First-principles data

SnAl₃MgN₅ (space group P2₁), (103̄)-oriented surface by r2SCAN meta-GGA → surface energy γ 2.0 J/m²
NiCo₅ (space group P6̄2m), (112̄1)-oriented surface by r2SCAN meta-GGA → surface energy γ 2.5 J/m²
Ru₃Pr₂Ge₅ (space group P4/mnc), (101)-oriented surface by DFT (PBEsol) → surface energy γ 1.3 J/m²
GaBeB₃O₇ (space group C222₁), (100)-oriented surface by r2SCAN meta-GGA → surface energy γ 1.2 J/m²
La₃BaSb₃ (space group R3c), (011̄2)-oriented surface by r2SCAN meta-GGA → surface energy γ 0.7 J/m²
VBa₂KO₅ (space group I4/mcm), (112)-oriented surface by r2SCAN meta-GGA → surface energy γ 0.6 J/m²
TiScMnO₄ (space group Imma), (100)-oriented surface by r2SCAN meta-GGA → surface energy γ 1.5 J/m²
ScMn₄N₅ (space group P3m1), (011̄2)-oriented surface by r2SCAN meta-GGA → surface energy γ 1.1 J/m²